Calculated properties

N vacancy close to the Si3N4/Al0.25Ga0.75N interface for the two polar orientations of Al0.25Ga0.75N, 2.3 Å inside the a-Si3N4 layer, measured from interface 2 with the N-face (000-1) of Al0.25Ga0.75N, site bonded to 3 Si atoms by HISS (remark: one site in one model; a nearby site is lower; a lower state of another sort isn't counted; the defect moves or rebonds away from this site; not converged with the cell's size; the same calculation in HSE06 missed its lab check) → effective correlation energy U for defect charge q = 0 -0.87 eV, effective correlation energy U for defect charge q = -1 3.61 eV
near-interface H_i at the Al0.25Ga0.75N(0001)/Al2O3 interface, 1.4 Å into the amorphous Al2O3 from interface 1, the Ga face, (0001), of Al0.25Ga0.75N against Al2O3, bonded to 1 H at charge +1, bonded to 1 Al + 1 Ga at charge -1 by HISS (remark: one site in one model; the defect moves or rebonds away from this site; its depth differs with its charge; the same calculation in HSE06 missed its lab check) → effective correlation energy U for defect charge q = 0 -0.63 eV